First-principles data

Q: What does r2SCAN+SOC give for Nb4Ni4SiGe3 [I4mm, tetragonal] (+0.75% uniaxial strain along [110])?
A: The density of states within about 0.4 eV of the Fermi energy is 0.696 states/eV per atom, the E_strain is 0.451 meV/atom and the uniaxial stress (tension positive) is 1.345 GPa.

Q: What does HISS give for TiMnRhSn [F-43m, cubic]?
A: The wavenumber of the lowest-lying optical phonon at the Brillouin zone centre (negative if imaginary) is 221.4 cm-1.